1. Fe2CuTlO4 [C2/m, No. 12]: r2SCAN magnetization M 0.00 Bohr magnetons per atom
2. InAl4As5 [Cc]: r2SCAN+rVV10 calculated band gap 1.95 eV
3. fcc praseodymium: r2SCAN (remark: 4f moments left out) magnetization M 0.00 Bohr magnetons per atom
4. CrF2 (chromium difluoride) [Pbam, No. 55]: r2SCANh magnetization M 0.00 Bohr magnetons per atom
5. CuBaNaK7 [P-3m1, No. 164]: r2SCAN volume per atom 63.0 A^3/atom
6. ZnB2S4 [I-4, No. 82]: r2SCAN magnetization M 0.00 Bohr magnetons per atom
7. CuLu2NaS4 [C2/m, No. 12]: r2SCAN magnetization M 0.00 Bohr magnetons per atom
8. AgGaI4 [Cmcm]: r2SCAN volume per atom 38.1 A^3/atom
9. Fe2Rb5O3Br5 [R-3m, No. 166]: r2SCAN+rVV10 magnetization M 0.00 Bohr magnetons per atom
10. Sr3BO3As [P63/mmc, No. 194]: PBE calculated E_g^dir 2.11 eV
11. ordered MgHf0.5Ti0.5O3 [R3, No. 146]: the Bethe-Salpeter equation (on r2SCAN's bands) lowest singlet exciton binding energy from the Bethe–Salpeter equation 1.395 eV, E(first bright exciton) − E(S_1) 64 meV, total oscillator strength per unit volume of the lowest-energy bright exciton 0.29 per nm³, polarization-maximized oscillator strength of the lowest bright excitonic transition 0.4 per nm³, singlet–triplet energy gap ΔE_ST 249.7 meV
12. K2HfCl6 (potassium hexachlorohafnate(IV)) [P21/c, No. 14]: G0W0 with the Bethe-Salpeter equation (from r2SCAN) calculated G0W0+BSE optical gap 5.27 eV, lowest zero-momentum exciton energy E_X (G0W0/BSE) 5.28 eV, calculated binding energy of the exciton associated with the optical gap 2.23 eV
13. GaNb5Zr4 [P4mm, No. 99]: PBE K_0 122 GPa
14. Tl7O2F3 [Cm]: HSE06 calculated band gap 1.42 eV
15. LuBaF5 [C2/c, No. 15]: PBE theoretical density 6.39 g/cm³, decomposition energy (negative if stable) 1 meV/atom, atomisation energy per atom 5.68 eV/atom
16. TaHfN3 [Pnma, No. 62]: r2SCAN theoretical density 12.74 g/cm³, decomposition energy (negative if stable) 87 meV/atom, atomisation energy per atom 7.20 eV/atom, density of states at the Fermi energy 0.07 per eV per atom
17. IrBaSi [P4/nmm, No. 129]: optB86b-vdW formation energy from the elements -0.73 eV/atom
18. Sc3MnSi6 [Cmcm]: PBE volume per atom 16.3 A^3/atom
19. SrKCsI4 [Imma, No. 74]: r2SCAN theoretical density 3.26 g/cm³, decomposition energy (negative if stable) 57 meV/atom, atomisation energy per atom 2.99 eV/atom
20. VSiN2 [R-3m, No. 166]: r2SCAN magnetization M 0.00 Bohr magnetons per atom
21. PbCs2Se2 [C2/m, No. 12]: PBE volume per atom 42.0 A^3/atom
22. α-V2O5 [Pmmn]: r2SCAN r2SCAN electronic dielectric constant 5.26 [measured: electronic permittivity 4]
23. GaSi3P [Cc]: r2SCAN volume per atom 20.1 A^3/atom
24. Ag2O (argentous oxide) [C2/m, No. 12], nonmagnetic calculation: PBE theoretical density 8.51 g/cm³, atomisation energy per atom 2.72 eV/atom, density of states at the Fermi energy 0.26 per eV per atom [measured: Ag2O (Pn-3m): density 7.143 g/cm³, cohesive energy 849.32 kJ/mol, or 2.9342 eV per atom (enthalpy of atomisation at 298 K)]